## rhombohedral HfZr2S3Se3 (R3, No. 146), 2D slab, 1 monolayer
HSE06+D3 results
avg. NN distance r_NN: 2.583 Å
vertical distance between the top and bottom atoms: 2.997 Å
unit cell dimension a: 6.424 Å

## trigonal Ti4Sn2CP (P-3m1, No. 164), substitutional nitrogen impurity at the carbon site, 1 out of 4
r²SCAN results
electronic density of states near the Fermi level (within about 0.4 eV): 0.600 states/eV per atom

## hexagonal NaBC (P-6m2, No. 187), substitutional germanium impurity at the boron site, 1 out of 12
GGA-PBEsol results
remark: doubtful
net spin magnetic moment per cell: 0.103 Bohr magnetons
highest spin magnetic moment among all atomic sites: 0.003 Bohr magnetons

## rhombohedral K5F4Cl (R-3m, No. 166), neutral vacancy on the potassium sublattice (site 2 of 3), 40 atoms per supercell
r²SCAN results
net spin magnetic moment per cell: 1 Bohr magnetons
highest spin magnetic moment among all atomic sites: 0.283 Bohr magnetons

## cubic CsBH4 (cesium tetrahydroborate) (F-43m, No. 216), (001) slab, d_slab = 14.4 Å
HSE results
calculated E_g: 6.7 eV

## HfAuN, (010)-oriented film, approximately 10 Å thick, indexed in the ordered unit cell, with Cu on the outermost Au sites
GGA-PBEsol results
remark: doubtful
electronic density of states near the Fermi level (within about 0.2 eV): 0.347 states/eV per atom

## orthorhombic HfTi4Mo3Si8 (Pmm2, No. 25), substitutional arsenic impurity at the silicon site (site 2 of 4), 1 out of 16
HSE results
substitutional energy: 0.0 eV

## monoclinic Ta3W2Mo (Pm, No. 6)
GGA-PBEsol results
electronic density of states near the Fermi level (within about 0.4 eV): 0.734 states/eV per atom

## V3Ru (Fm-3m), neutral Ru vacancy, 32-atom cell
r²SCAN+SOC results
electronic density of states near the Fermi level (within about 0.4 eV): 0.892 states/eV per atom

## Fe3Ir8 (C2/m)
r²SCAN results
electronic density of states near the Fermi level (within about 0.4 eV): 0.761 states/eV per atom
spin polarization near the Fermi level: 0.09 %
highest spin magnetic moment among all atomic sites: 3.083 Bohr magnetons

## monoclinic Nb4Ru5Ni (C2/m, No. 12)
DFT-LDA results
remark: doubtful: it includes the strain energy of another functional's geometry
formation enthalpy: -0.2 eV atom⁻¹

## Sc3RhGaAl2Ge2 (Amm2)
GGA-PBEsol results
elastic Debye temperature θ_D: 483.8 K

## MgHf4Zn5 (P4/mmm), (110) surface, 6.9 Å film
GGA-PBEsol results
electronic density of states near the Fermi level (within about 0.2 eV): 0.858 states/eV per atom

## rhombohedral LaCr6S8 (R-3, No. 148), substitutional chlorine impurity at the sulfur site (3-fold site), 1 out of 16
GGA-PBEsol results
substitutional energy: 0.0 eV

## TiCuAl6 (Cmmm), neutral C interstitial, 32-atom cell
BEEF-vdW results
electronic density of states near the Fermi level (within about 0.4 eV): 0.416 states/eV per atom

## monoclinic Ga8Al3 (C2/m, No. 12), (100) slab, d_slab = 12.8 Å
PET-OMAD-S (machine-learned potential) results
specific surface energy: 0.6 J/m^2

## tetragonal TiNb2Ga4 (I4/mmm, No. 139), (101) slab, d_slab = 12.6 Å
mBEEF results
electronic density of states near the Fermi level (within about 0.2 eV): 0.506 states/eV per atom

## tetragonal Ag3Cu2 (P4/mmm, No. 123)
r²SCAN+SOC results
electronic density of states near the Fermi level (within about 0.2 eV): 0.280 states/eV per atom

## tetragonal PbO (plumbous oxide) (P4/nmm, No. 129), substitutional rhenium impurity at the lead site, 1 out of 16
r²SCAN+rVV10 results
remark: doubtful
net spin magnetic moment per cell: 2.852 Bohr magnetons
highest spin magnetic moment among all atomic sites: 2.177 Bohr magnetons

## tetragonal TiNbAl2 (I-4m2, No. 119), substitutional tin impurity at the aluminum site (site 1 of 2), 1 out of 18
PET-OMat-S (machine-learned potential) results
substitutional energy: 0.3 eV

## rhombohedral ordered InP0.25Sb0.75 (R3m, No. 160)
PET-OMAD-S (machine-learned potential) results
formation enthalpy: -0.1 eV atom⁻¹

## tetragonal ordered W0.8Mo0.2 (I4/m, No. 87), (100) slab, d_slab = 3.5 Å
r²SCAN results
E_vac − E_F: 4.4 eV

## stannite Cu2HgSiTe4, (100) slab, d_slab = 15.2 Å
HSE results
calculated E_g: 0.3 eV

## monoclinic Ir2AuZn3 (C2/m, No. 12), substitutional indium impurity at the zinc site (8-fold site), 1 out of 12
GGA-PBEsol results
substitutional energy: 0.7 eV

## tetragonal CaPd2GaGe (P4/nmm, No. 129)
HSE results
electronic density of states near the Fermi level (within about 0.4 eV): 0.428 states/eV per atom

## tetragonal Ca2MgAu (P4/mmm, No. 123), (110) slab, d_slab = 5.1 Å
sX-LDA results
remark: doubtful
electronic density of states near the Fermi level (within about 0.2 eV): 0.686 states/eV per atom

## tetragonal ZrVGe (I4/mmm, No. 139)
vdW-DF-C09 results
electronic density of states near the Fermi level (within about 0.2 eV): 0.569 states/eV per atom

## trigonal Au2In6Sn (P-3m1, No. 164)
SevenNet-0 (machine-learned potential) results
remark: without LO-TO splitting
highest optical phonon frequency at Γ: 100 cm-1

## rhombohedral SrPbH6 (R-3, No. 148)
r²SCAN results
unit cell dimension a: 6.987 Å
unit-cell edge length c: 6.751 Å
crystallographic density D_x: 5.251 g/cm^3
avg. NN distance r_NN: 2.024 Å
mean Pb–neighbor distance (6 nearest neighbors): 1.944 Å

## tetragonal YHfSb (P4/nmm, No. 129), (100) slab, d_slab = 8.5 Å
r²SCAN results
calculated E_g: 0.0 eV

## monoclinic Mg3Sc4Se8 (C2/m, No. 12), substitutional manganese impurity at the magnesium site (site 1 of 2), 1 out of 6
PBEsol+DMFT results
largest persistent d-electron local moment in the paramagnet: 4.368 Bohr magnetons
largest equal-time local magnetic moment of any d shell: 4.422 Bohr magnetons

## tetragonal YCuBi2 (P4/nmm, No. 129)
r²SCAN results
formation enthalpy: -0.5 eV atom⁻¹